First-principles data

Calculations on a pair made of a hydrogen interstitial defect and phosphorus incorporated on the silicon sublattice in 4H-SiC (4H polytype, charge +1, spin 1/2, on the hexagonal site of Si, about C3v symmetry, nucleus: C with 4 Si at 1.86 to 1.89 Å, 4.36 Å from the atom with the most spin, mean of 3 alike) with r2SCAN on HSE06 geometries (remark: this charge is never the stable one; in a test radical the isotropic part was over 25% off the all-electron value) yield a ¹³C isotropic hyperfine parameter a_iso of 17.6 MHz and an axial component b of the carbon-13 hyperfine tensor (A∥ = a + 2b) of 2.22 MHz.